DFT results

When hexagonal trinickel nitride (space group P6322) is calculated with r2SCAN+rVV10//rev-vdW-DF2 (remark: not checked against measurements), the harmonic enthalpy of formation at 298 K (from solid Ni and N2 gas at 1 bar) is -0.002 eV/atom.
We ran r2SCAN on r2SCAN+rVV10 geometries on an N atom (in C6H19HfN4; bonded to H, N and Hf; accepting an H bond from O) of the adsorbed product of the step O-Hf(NEtMe)3* + N2H4 → O-Hf(NEtMe)2(NHNH2)* + HNEtMe (earlier: Hf(NEtMe)4 binds at O-H and loses NEtMe as HNEtMe) on low-cristobalite SiO2 (101) facet terminated by single silanols at 4.9/nm² (coverage 0.61 per nm²) (remark: the product may have lower forms) and found that its Bader charge of N (ground state) is -0.95 e, its Bader charge of N (with the core hole, counting its charge) is -0.92 e and its adsorbate's gain of Bader electrons with the core hole (which overstates the charge transfer) is 0.17.
We ran DFT (r2SCAN) on an In atom (bonded to 6 O; 3.74 Å from the defect) at interstitial H (charge +1; as a hydroxyl; nearest metals Ga at 2.3 Å, Ga at 2.4 Å, Ga at 2.5 Å, Ga at 2.8 Å and Ga at 3.4 Å) in amorphous In-Ga oxide (In:Ga = 1:5) (remark: not checked against measurements; a learned potential made the glass; includes a lasting rearrangement of the glass; without the cell's charged background, about 0.2 eV higher per unit of positive charge; with the core hole its sign may differ) and found that its initial-state In 1s binding-energy shift (relative to its element's mean in the defect-free film) is -0.27 eV and its initial-state In 1s binding-energy shift (relative to the same atom without the defect) is 0.04 eV.
We ran B2GP-PLYP-D3(BJ)//ωB97X-D3(BJ) on the gas-phase dissociation GaMe2(nBu) → GaMe2 + nBu (remark: not checked against measurements) and found that its bond dissociation energy at 0 K is 3.05 eV.
We ran rev-vdW-DF2 on CH2NC on the Ni/Si-terminated NiSi(010) surface (b < a < c setting) (remark: this method missed its lab check) and found that its formation energy (against CH4(g), NH3(g) and H2(g)) is 2.70 eV.
When the gas-phase dissociation Ti(NMe2)(OH)⁺ → Ti(NMe2) + OH⁺ is calculated with ωB97M-V//ωB97X-D3(BJ) (remark: not checked against measurements; a ground state's spin is unsure), the dissociation energy at 0 K is 12.08 eV.
When polar orthorhombic (Pca21) HfO2 with 12.5% Ce on the cation sites, the dopants clustered on neighbouring sites (stress-free, Hf28Ce4O64 cell, uniform polarization reversal through the tetragonal structure) is calculated with r2SCAN+rVV10, the volume per cation site (at the transition state) is 34.03 Å³ and the calculated band gap (at the transition state) is 2.57 eV.
We ran LAK on r2SCAN geometries on a Zn atom (bonded to 4 O at 1.94 to 2.06 Å) in amorphous In-Ga-Zn oxide (In:Ga:Zn = 4:2:3) (defect-free, quenched sample 3) (remark: such values missed their lab check; a learned potential made the glass) and found that its quadrupole coupling C_Q of ⁶⁷Zn is 28.3 MHz.
We ran r2SCAN+rVV10 on an O atom (in O2; bonded to O, and to 2 Cu of the surface) of reacted O3 (split into O2 (on Cu) and O (on Cu)) on bare (111)-oriented copper surface (coverage 1.14 per nm²) (remark: other products may be lower) and found that its bond length O-O is 1.45 Å, its shortest bond length O-Cu (to the surface) is 1.95 Å, its longest bond length O-Cu (to the surface) is 1.96 Å and its height above the adsorbate-free surface's top heavy atom is 1.5 Å.
When an O atom (bonded to 4 Ga; 3.65 Å from the defect) at an O vacancy (charge +2; the missing O was bonded to 3 Ga; nearest metals Ga at 2.1 Å, Ga at 2.4 Å, Ga at 3.0 Å, Ga at 3.2 Å and Ga at 3.5 Å) in a-Ga2O3 is calculated with HSE06 on r2SCAN geometries (remark: such values missed their lab check; a learned potential made the glass; the structure isn't a minimum in HSE06; includes a lasting rearrangement of the glass), the quadrupole coupling C_Q of ¹⁷O is 2.13 MHz.
When the V_Si–N complex in orthorhombic titanium monosilicide (space group Pnma) (N next to 5 Ti, including the vacancy's formation, N taken from N2 gas, removed Si referred to the pure element) is calculated with RPBE on rescaled r2SCAN geometries (remark: not checked against measurements), the solution energy (without zero-point energy) is 1.07 eV and the solution energy (with zero-point energy from r2SCAN) is 1.08 eV.
We ran DFT (r2SCAN) on interstitial oxygen in amorphous indium gallium oxide (In:Ga = 3:1) (at a site where it rests at charge 0 as a peroxide ion, with O bonded to In at 2.12 Å, In at 2.24 Å, and O bonded to In at 2.20 Å, In at 2.28 Å) (remark: a learned potential made the glass; not checked against measurements, and a related check on crystals missed; one site in one model) and found that its transition level above valence band (0/-2) is 0.91 eV.
When gaseous SeH (name: selenium monohydride) is calculated with PBE0-D3(BJ)//ωB97X-D3(BJ) (remark: not checked against measurements), the vertical ionization energy is 9.79 eV, the adiabatic ionization energy is 9.78 eV, the vertical electron affinity is 2.08 eV and the anion vertical detachment energy is 2.08 eV.
We ran rev-vdW-DF2 on (CH3)3CN adlayer/β-Mo2N(001) (Mo/N-terminated) (1.62 nm² cell) (remark: the surface itself rearranges; a forced packing, past saturation) and found that its work function (4.9 per nm²) is 2.87 eV, its mean Bader charge per adsorbate (4.9 per nm²) is -0.72 e, its work function (5.6 per nm²) is 2.65 eV and its mean Bader charge per adsorbate (5.6 per nm²) is -0.74 e.
We ran rev-vdW-DF2 on the band of the Si-H stretch of SiH bonded to three Si (one mode per cell) at the reacting site after the step GeH4(g) → GeH3* + H* (at two neighbouring top atoms (bare Si and bare Si)) on otherwise H-terminated Si(111) (1.2 nm² cell) (remark: the product may have lower forms) and found that its harmonic wavenumber is 2071 cm-1.
When a surface Ru atom (bonded to H, O and 9 Ru, and to B of the adsorbate; 1.0 Å below the adsorbate-free surface's top heavy atom; one of 2 alike) beside reacted B2H6 (split into B2H5 (on Ru) and H (on Ru)) on Ru(0001)-(2×2) with 0.25 ML of O in hcp sites (coverage 0.99 per nm²) is calculated with PBEsol ΔSCF on r2SCAN+rVV10 geometries (remark: its lab check passed, but had no case like this; other products may be lower), the core-level Ru 3d5/2 binding energy (from the Fermi level, calibrated to one measured line) is 280.24 eV and the core-level Ru 3d5/2 binding-energy shift (relative to the substrate's own line) is 0.24 eV.
We ran ωB97X-D3(BJ) on gaseous Li(dmae)⁺ (doublet, cation of: (2-dimethylaminoethoxo)lithium) and found that its Hirshfeld charge on the Li atom is 0.57 e, its Hirshfeld charge on the 2-dimethylaminoethoxo ligand is 0.42 e, its Hirshfeld spin population on the Li atom is 0.01 and its Hirshfeld spin population on the 2-dimethylaminoethoxo ligand is 0.99.
We ran HSE06 on r2SCAN geometries on an O atom (bonded to 2 Ga and 1 Zn; 2.81 Å from the defect) at interstitial H (charge -1; as H on metal; nearest metals Ga at 1.6 Å, Zn at 3.1 Å, Zn at 3.2 Å, Ga at 3.2 Å and Zn at 3.3 Å) in a-InGaZnO4 at a low density of 5.24 g/cm³ (remark: such values missed their lab check; a learned potential made the glass; usually not the lowest form at this charge) and found that its quadrupole coupling C_Q of ¹⁷O is 5.84 MHz.
We ran r2SCAN+rVV10 on Mo_Cd in wurtzite cadmium(II) selenide (remark: the spin is unsure) and found that its unpaired electrons (charge +2) is 2, its unpaired electrons (charge +1) is 3, its unpaired electrons (charge 0) is 4, its local moment on the Mo atom (charge +2, in its PAW sphere) is 1.65 μB, its local moment on the Mo atom (charge +1, in its PAW sphere) is 2.37 μB and its local moment on the Mo atom (charge 0, in its PAW sphere) is 3.05 μB.
We ran PBE0-D4//rev-vdW-DF2 on the sublimation 1/2 Ga2(C4H7O3)2(Me)4(s) → GaC6H13O3(g) (C4H7O3 has SMILES COC(=O)C(C)[O-]) (molecular crystal, space group P21/c, 2 formula units per primitive cell) (remark: the same calculation in rev-vdW-DF2 missed its lab check on differences between like compounds) and found that its static sublimation energy (no vibrations) is 126.5 kJ/mol and its sublimation enthalpy at 298 K is 119.2 kJ/mol.
We ran DFT (r2SCAN) on an O vacancy with added F near the interface of Al2O3 on Al0.25Ga0.75N(0001) (0.8 Å into the amorphous Al2O3 from interface 1, the Ga face, (0001), of Al0.25Ga0.75N against Al2O3) (remark: one site in one model; a nearby site is lower; a lower state of another sort isn't counted; a lower structure may be missing; not checked against measurements) and found that its binding energy (positive if bound) relative to a free F atom (Fermi level at the VBM of Al0.25Ga0.75N) is 4.91 eV and its binding energy (positive if bound) relative to a free F atom (Fermi level at mid-gap of Al0.25Ga0.75N) is 6.36 eV.
We ran r2SCAN on HSE06 geometries on the N_O-N_O associate in baddeleyite-type hafnium(IV) oxide (charge -1, spin 1/2, on the O site with 4 Hf at a mean 2.20 Å and the O site with 4 Hf at a mean 2.20 Å, about Ci symmetry, nucleus: O with 4 Hf at 2.14 to 2.26 Å, 2.78 Å from the atom with the most spin, mean of 2 alike) (remark: this charge is never the stable one; the sign means little, as η is near 1) and found that its quadrupole coupling eQVzz/h of ¹⁷O is 0.67 MHz.
When one Mo adatom on unsupported monolayer 1H-MoS2 with both S sites of one vertical column occupied by O is calculated with HSE06+rVV10 on r2SCAN+rVV10 geometries (remark: not checked against measurements; a trap on the path costs more to leave; assumes that the spin changes freely), the barrier to pass through the sheet from where it lands is 2.12 eV.
We ran RPBE//rev-vdW-DF2 on the reaction CH3NH* → CH3N* + H* on Al/Rh-terminated RhAl(110) (remark: not checked against measurements) and found that its reaction energy (each species adsorbed separately) is -0.15 eV.